PBEsol predicts that a (001) film of Y2Pt6Al (about 12 Å thick (on the ordered crystal's own axes)) has an a-axis lattice constant of 5.543 Å, a cell length b of 9.517 Å, a mean nearest-neighbour distance of 2.559 Å and a thickness between the outermost atoms of 9.629 Å.

r²SCAN predicts that Al₄Ga₂N₃P₃ [P3m1, trigonal] has an a-axis lattice constant of 3.502 Å and a c-axis length of 17.11 Å.